Simulation summary

## Cs₂PbTe₂O₆ (R3̄m)
r2SCAN meta-GGA results
average Bader volume of Cs: 34.0 Å³
average Bader volume of Pb: 22.1 Å³
average Bader volume of Te: 22.0 Å³
average Bader volume of O: 18.4 Å³

## AuPd₂AgO₄ (P2/m)
r2SCAN meta-GGA results
average Bader volume of Ag: 17.2 Å³
average Bader volume of Pd: 13.1 Å³
average Bader volume of Au: 21.9 Å³
average Bader volume of O: 10.1 Å³

## Al₂Zn₄Mg (I4/mmm)
r2SCAN meta-GGA results
average Bader volume of Mg: 7.0 Å³
average Bader volume of Zn: 19.8 Å³
average Bader volume of Al: 12.9 Å³

## RbPHS₃ (C2/m)
r2SCAN meta-GGA results
average Bader volume of Rb: 28.7 Å³
average Bader volume of P: 10.9 Å³
average Bader volume of H: 3.9 Å³
average Bader volume of S: 32.8 Å³

## NiBaS₂ (Cmcm)
r2SCAN meta-GGA results
average Bader volume of Ba: 26.8 Å³
average Bader volume of Ni: 14.9 Å³
average Bader volume of S: 27.1 Å³

## Ru₂LiKO₈ (C2/m)
r2SCAN meta-GGA results
average Bader volume of K: 19.9 Å³
average Bader volume of Li: 3.0 Å³
average Bader volume of Ru: 11.9 Å³
average Bader volume of O: 17.1 Å³

## UHg₂Cs₂Br₆ (C2/m)
r2SCAN+rVV10 results
average Bader volume of Cs: 40.0 Å³
average Bader volume of Hg: 39.5 Å³
average Bader volume of U: 20.2 Å³
average Bader volume of Br: 39.2 Å³

## Al₂AuIr₂FeTi₂ (P4̄m2)
r2SCAN meta-GGA results
average Bader volume of Ti: 9.1 Å³
average Bader volume of Fe: 14.5 Å³
average Bader volume of Ir: 24.8 Å³
average Bader volume of Au: 21.0 Å³
average Bader volume of Al: 6.0 Å³

## Be₂BO₃F (R3̄c)
r2SCAN meta-GGA results
average Bader volume of Be: 1.3 Å³
average Bader volume of B: 1.6 Å³
average Bader volume of O: 15.8 Å³
average Bader volume of F: 16.4 Å³

## MnOHBr (C2/m)
r2SCAN+U+rVV10 results
average Bader volume of Mn: 11.3 Å³
average Bader volume of O: 15.2 Å³
average Bader volume of H: 2.6 Å³
average Bader volume of Br: 32.8 Å³

## AuRhMg₂ (P4/mmm)
r2SCAN meta-GGA results
average Bader volume of Mg: 5.3 Å³
average Bader volume of Rh: 25.7 Å³
average Bader volume of Au: 27.3 Å³

## WSrLiF₈ (I4̄)
r2SCAN+U results
average Bader volume of Li: 3.2 Å³
average Bader volume of Sr: 16.7 Å³
average Bader volume of W: 8.9 Å³
average Bader volume of F: 14.3 Å³

## RhAuF₆ (R3̄)
r2SCAN meta-GGA results
average Bader volume of Au: 15.9 Å³
average Bader volume of Rh: 11.1 Å³
average Bader volume of F: 12.8 Å³

## NiCr₃V₄ (Pmmm)
r2SCAN meta-GGA results
average Bader volume of V: 11.2 Å³
average Bader volume of Cr: 13.7 Å³
average Bader volume of Ni: 15.0 Å³

## Pb₇PoBr₁₂ (R3̄)
r2SCAN+rVV10 results
average Bader volume of Pb: 26.0 Å³
average Bader volume of Po: 41.6 Å³
average Bader volume of Br: 42.1 Å³

## InAgZrMg (Pmmm)
r2SCAN meta-GGA results
average Bader volume of Mg: 6.9 Å³
average Bader volume of Zr: 18.2 Å³
average Bader volume of Ag: 27.8 Å³
average Bader volume of In: 29.4 Å³

## Rh₆ScY₅ (Cmmm)
r2SCAN meta-GGA results
average Bader volume of Y: 14.3 Å³
average Bader volume of Sc: 10.9 Å³
average Bader volume of Rh: 25.0 Å³

## SnNi₂Mg (Fm3̄m)
r2SCAN meta-GGA results
average Bader volume of Mg: 5.2 Å³
average Bader volume of Ni: 16.0 Å³
average Bader volume of Sn: 19.9 Å³

## CuPtPdTi (F4̄3m)
r2SCAN meta-GGA results
average Bader volume of Ti: 9.1 Å³
average Bader volume of Pd: 16.7 Å³
average Bader volume of Pt: 20.2 Å³
average Bader volume of Cu: 11.3 Å³

## CuPdHf₄P₂ (Pm)
r2SCAN meta-GGA results
average Bader volume of Hf: 14.5 Å³
average Bader volume of Pd: 21.5 Å³
average Bader volume of Cu: 17.2 Å³
average Bader volume of P: 19.8 Å³

## NiMnTe3 (R-3)
r2SCAN meta-GGA results
average Bader volume of Ni: 12.8 Å³
average Bader volume of Mn: 12.9 Å³
average Bader volume of Te: 31.1 Å³

## Fe₂Na₄K₂O₅ (P4₂/mnm)
r2SCAN+U results
average Bader volume of K: 20.8 Å³
average Bader volume of Na: 9.1 Å³
average Bader volume of Fe: 16.7 Å³
average Bader volume of O: 19.7 Å³

## Cr₈MnAg₃S₁₆ (R3m)
r2SCAN meta-GGA results
average Bader volume of Ag: 20.5 Å³
average Bader volume of Mn: 13.7 Å³
average Bader volume of Cr: 9.8 Å³
average Bader volume of S: 22.9 Å³

## Ga₈Pd₃Ca₃ (C2/m)
r2SCAN meta-GGA results
average Bader volume of Ca: 13.4 Å³
average Bader volume of Pd: 22.7 Å³
average Bader volume of Ga: 18.7 Å³

## CaIn2I8 (C2/m)
r2SCAN+rVV10 results
average Bader volume of Ca: 14.6 Å³
average Bader volume of In: 21.6 Å³
average Bader volume of I: 51.7 Å³

## SrLa2Se4 (Cmcm)
r2SCAN+rVV10 results
average Bader volume of Sr: 20.5 Å³
average Bader volume of La: 22.1 Å³
average Bader volume of Se: 38.4 Å³

## Ga₂ScY₂ (C2/m)
r2SCAN meta-GGA results
average Bader volume of Y: 19.5 Å³
average Bader volume of Sc: 14.1 Å³
average Bader volume of Ga: 33.9 Å³

## ZnNi₁₂Ti₃ (P4/mmm)
r2SCAN meta-GGA results
average Bader volume of Ti: 8.8 Å³
average Bader volume of Ni: 12.0 Å³
average Bader volume of Zn: 10.5 Å³

## lithium niobite (P6₃/mmc)
r2SCAN meta-GGA results
average Bader volume of Li: 2.9 Å³
average Bader volume of Nb: 11.2 Å³
average Bader volume of O: 12.0 Å³

## Mg4RhIrGe2 (P-6m2)
r2SCAN meta-GGA results
average Bader volume of Mg: 6.4 Å³
average Bader volume of Rh: 33.0 Å³
average Bader volume of Ir: 36.0 Å³
average Bader volume of Ge: 21.8 Å³

## SnIn₁₂Mg₃ (P4/mmm)
r2SCAN meta-GGA results
average Bader volume of Mg: 8.7 Å³
average Bader volume of In: 28.7 Å³
average Bader volume of Sn: 28.3 Å³

## InYFr₂Br₆ (Fm3̄m)
r2SCAN+rVV10 results
average Bader volume of Fr: 49.1 Å³
average Bader volume of Y: 14.4 Å³
average Bader volume of In: 27.4 Å³
average Bader volume of Br: 43.2 Å³